Simulation summary

With r2SCAN meta-GGA, we obtain for Mn4Co8Sn3Si (R-3m, no. 166) a density of states within about 0.4 eV of the Fermi level of 0.449 states/eV per atom, a spin polarisation near the Fermi level of 24.89 % and a largest spin moment on one atom of 3.449 μB. Calculations on V2Nb2S5Se3 (Pm, no. 6) (spin-unpolarized) with r2SCAN+D3(BJ) yield a density of states within about 0.4 eV of the Fermi level of 0.600 states/eV per atom. Calculations on TaMoCo10 (R-3, no. 148) with r2SCAN meta-GGA yield a density of states within about 0.4 eV of the Fermi level of 0.958 states/eV per atom, a spin polarisation near the Fermi level of -48.89 % and a largest spin moment on one atom of 1.539 μB. Calculations on RuInO4 (P21/c, no. 14) (biaxially strained by +3% in the (001) plane) with DFT (PBEsol) yield a density of states within about 0.4 eV of the Fermi level of 0.606 states/eV per atom, a spin polarisation near the Fermi level of -6.97 % and a largest spin moment on one atom of 0.692 μB. Calculations on Ba4Ir4Ga2SiGe (I4mm, no. 107) with r2SCAN+SOC yield a density of states within about 0.4 eV of the Fermi level of 0.537 states/eV per atom. Calculations on NiNbGe2 (P4/nmm) (spins alternating (110) planes) with r2SCAN meta-GGA (remark: doubtful: the average over energy may be far from the value at the Fermi level itself, and can even change the other way) yield a density of states within about 0.4 eV of the Fermi level of 0.562 states/eV per atom. Calculations on Zr6FeCd5 (Immm, no. 71) with WC yield a density of states within about 0.4 eV of the Fermi level of 0.825 states/eV per atom. With mBEEF, we obtain for ZrTiN2 (C2, no. 5) a density of states within about 0.4 eV of the Fermi level of 0.406 states/eV per atom.